Within DFT-LDA, an atomically thin sheet of TiNI is found to have an ionization potential of 5.57 eV. the K₂TiF₆(101̄0) surface (space group P3̄m1) (thickness t = 19.8 Å) was studied in r²SCANh, where its ionization potential equals 8.59 eV. A sheet of W2Se3S (space group Cm) (2 layers) was studied in vdW-DF (remark: doubtful), where its ionization potential equals 5.26 eV. The (0001) surface of GeSb2Te4 (space group R-3m) (12.9 Å film) was studied in DFT (PBEsol), where its ionization potential equals 4.30 eV. An atomically thin sheet of W₂S₃Se (space group Pm) (1 monolayer) was studied in DFT-LDA (remark: doubtful), where its ionization potential equals 5.98 eV. The (001) surface of Ge6Si (space group C2/m) (9.2 Å film, hydrogen-capped) was studied in DFT (PBE), where its ionization potential equals 4.39 eV. the Sc₂AlN₃(101̄0) surface (space group P3̄m1) (thickness t = 10.8 Å) was studied in DFT (PBE), where its ionization potential equals 3.95 eV. the YNbO₄(001) surface (space group P2/c) (thickness t = 10.6 Å) was studied in PBE0@PBE, where its ionization potential equals 8.80 eV. An atomically thin sheet of ZnSnBr₆ (space group R3) (2 layers thick) was studied in PBE+D3(BJ), where its ionization potential equals 7.07 eV. the Pb₅S₃SeTe(112̄0) surface (space group R3m) (thickness t = 6.4 Å) was studied in HSEsol, where its ionization potential equals 4.82 eV. the Sr₂NI(112̄0) surface (space group R3̄m) (thickness t = 7.9 Å) was studied in PBEsol+D3(BJ), where its ionization potential equals 2.47 eV. An atomically thin sheet of 3R-MoSSe (1 monolayer) was studied in optB88-vdW (remark: doubtful), where its ionization potential equals 5.55 eV.